Computed values

SrRu₂Ge₂ [I4/mmm], aluminum-for-germanium substitution, site fraction 1/10 by hybrid DFT (HSE06) (remark: doubtful: it includes the strain energy of another functional's geometry) -> substitution energy 0.5 eV
SrPO3F [P21/c], neutral Sr vacancy, 24-atom cell by DFT (LDA) -> theoretical widest gap near the Fermi level 5.703 eV, theoretical gap between filled and empty levels 0.000 eV
MgZr₂Mo [P4/mmm], neutral molybdenum-on-magnesium antisite, 32-atom simulation cell by DFT (r2SCAN) -> density of states within about 0.4 eV of the Fermi level 0.936 states/eV per atom
ordered TiP₀.₅Sb₀.₅ [P6₃/mmc], tin-for-antimony substitution, site fraction 1/8 by DFT (r2SCAN) -> substitution energy 0.8 eV
TiFeNiAl [F4̄3m], neutral aluminum vacancy, 32-atom simulation cell by DFT-PBEsol -> density of states within about 0.4 eV of the Fermi level 0.686 states/eV per atom, net spin moment of the cell 0.000 μB, largest spin moment on one atom 0.000 μB
YTi₂Fe₉ [R3̄m] by DFT (r2SCAN) (remark: doubtful) -> density of states within about 0.4 eV of the Fermi level 0.529 states/eV per atom, spin polarisation near the Fermi level -29.66 %, largest spin moment on one atom 2.654 μB
As₂O₃ [P2₁] by HSE06+D3 -> lattice constant a 8.185 Å, lattice constant b 4.590 Å, lattice constant c 9.207 Å, density 3.862 g/cm³, mean distance to the nearest neighbour 1.784 Å, β of the conventional cell 100.4 ° [experiment: As2O3 (cubic, Fd-3m): density 3.86 g/cm³]
Hg₃STe₂ [Imm2], (100) facet, film 8.9 angstroms in thickness by r2SCAN+D4 -> ionization potential 5.3 eV
BaIrPtO₆ [P312], (112̄0) facet, film 7.9 angstroms in thickness by hybrid DFT (HSE06) -> electron affinity 5.1 eV
Pd₃In [P6₃/mmc], (101̄0) facet, film 9.8 angstroms in thickness by MACE-MPA-0 (machine-learned potential) -> surface energy 1.2 J/m²
GdNiO3 [R-3c] by DFT-PBEsol -> spin polarisation near the Fermi level -12.48 %, largest spin moment on one atom 6.859 μB
GdNi₂Al₅ [C2/m] by DFT (r2SCAN) -> net magnetic moment 0.9 μB per atom
TaV₂Co₅ [I4/mmm], (100) facet, film 3.6 angstroms in thickness by DFT (r2SCAN) -> work function 4.4 eV
Zn₄Cd₂SnO₈ [I4/mmm] by DFT-PBEsol (remark: doubtful: the cell and its end members may not have kept one structure) -> energy of mixing from Cd6SnO8 and Zn6SnO8 in the Fm-3m structure 72.85 meV/atom
ScAl₂ [P6₃/mmc], (101̄0) facet, film 9.2 angstroms in thickness by r2SCAN+rVV10 -> theoretical band gap 0.0 eV [experiment: bulk ScAl2 (C15 (Cu2Mg type), Fd-3m): band gap 0 eV (a metal, no gap)]
Sb₂AsS₂ [C2/m], boron-for-arsenic substitution, site fraction 1/6 by rVV10 -> substitution energy 2.1 eV
In4AlAsSb4 [P1], Pb substituting for In (site 4 of 4), 1 in 12 by hybrid DFT (HSE06) (remark: doubtful: it includes the strain energy of another functional's geometry) -> substitution energy 1.1 eV
TiV₃Mo₈ [P4̄m2] by DFT (r2SCAN) -> lattice constant a 5.179 Å, lattice constant c 7.323 Å, density 8.184 g/cm³, mean distance to the nearest neighbour 2.726 Å, mean distance from V to its 16 nearest neighbours 3.069 Å
AgNCO [R-3], Fe substituting for Ag, 1 in 6 by DFT (LDA) (remark: doubtful: it includes the strain energy of another functional's geometry) -> substitution energy 0.7 eV
Cs4Au2AsSb [Amm2] by DD-r2SCANH -> theoretical widest gap near the Fermi level 1.927 eV, theoretical gap between filled and empty levels 1.927 eV
Fe3Si [Fm-3m], Cd substituting for Fe (next to 8 Fe), 1 in 24 by DFT (LDA) (remark: doubtful) -> net spin moment of the cell 34.43 μB
Bi₂CuO₄ [P4/ncc], zinc-for-bismuth substitution, site fraction 1/8 by DFT (r2SCAN) (remark: not the ground state) -> net spin moment of the cell 3 μB, largest spin moment on one atom 0.623 μB
TaNiSi [P6̄2m], (101̄0) facet, film 10.6 angstroms in thickness by DFT (r2SCAN) -> work function 3.9 eV
Nb₂NiAl₃ [P6₃/mmc], (101̄0) facet, film 13.3 angstroms in thickness by SOGGA (remark: doubtful: it includes the strain energy of another functional's geometry) -> surface energy 2.4 J/m²
Pt4Cu2Al9 [P3m1], In substituting for Al (site 6 of 9), 1 in 27 by DFT (r2SCAN) -> density of states within about 0.4 eV of the Fermi level 0.185 states/eV per atom
ordered W₀.₅Mo₀.₅Al [P4mm], (110) facet, film 11.4 angstroms in thickness by DFT (r2SCAN) -> work function 4.6 eV
BaAuGe [P6̄m2], (112̄0) facet, film 11.1 angstroms in thickness by r2SCAN+SOC -> density of states within about 0.2 eV of the Fermi level 0.743 states/eV per atom
ordered Cd₀.₆Hg₀.₄Se [R3m], (112̄0) facet, film 8.6 angstroms in thickness by DFT (r2SCAN) -> electron affinity 4.5 eV
CdSn₃Se₄ [P4/mmm] by hybrid DFT (HSE06) -> theoretical band gap 0.0 eV
CuAsO2 [P-1], sheet, 2 layers by MS1 -> ionization potential 4.5 eV
K₂Na₃AuO₄ [C2/m], calcium-for-potassium substitution, site fraction 1/6 by DFT (r2SCAN) -> theoretical widest gap near the Fermi level 1.638 eV, theoretical gap between filled and empty levels 0.018 eV
Sn5Ge5Si6 [P1], neutral Ge vacancy (site 2 of 5), 32-atom cell, from the pure elements by DFT (r2SCAN) (remark: doubtful) -> formation energy 1.0 eV